DFT results

[r2SCAN] cubic MgZrIrIn (1 1 0) (No. 216), 4.6 Å thick: work function Φ = 3.81 eV